Computed values

crystal, symmetry, system, functional, result
PtNi, Pmmn, -2% uniaxial strain along [001], PBEsol+DMFT, largest long-lived d-shell local moment in the paramagnetic state 0.336 μB; instantaneous d-shell moment (maximum over sites) 1.060 μB; mass enhancement factor 1.671
Hf2Zr2C3O, R-3m, -, PBEsol, bulk modulus K 230 GPa
Co4MnPd, P2/m, -, PBEsol, net magnetic moment μ 1.69 μ_B/atom
C16H4F6P2Se2, P-1, at 1.5 GPa, rVV10, average electron effective mass 3.18 m_e